DFT results

With PET-OMat-S (machine-learned potential), we obtain for barium manganese selenide (Ba2MnSe4) [Fmmm] (uniaxial strain ∥ [100]: -3%) (remark: not the ground state) a strain-induced change in total energy of 4.347 meV per atom and a longitudinal stress in uniaxial tension (+) or compression (−) of -1.666 GPa.
With QSGW, we obtain for hafnium titanium oxide (HfTiO4) [Pm] a calculated electronic band gap of 4.63 eV. When HfTiO4 (orthorhombic, Pbcn) is measured, the optical gap is 3.42 eV (film, as deposited, indirect allowed transition, XPS Hf:Ti 0.48:0.52, optical absorption).
With DFT (r2SCAN), we obtain for thallium silver antimonide (Tl2AgSb) [Amm2] a calculated electronic band gap of 0.00 eV.
Calculations on CsMg3ZnNAs2 [Pmm2] with hybrid DFT (HSE06) yield a ρ of 4.044 g/cm³, a mean distance to the closest neighbouring atom of 2.582 Å, a unit-cell edge length a of 4.021 Å, a b of 4.265 Å, a c of 10.42 Å and an average of the 8 shortest interatomic distances from the N site of 2.493 Å.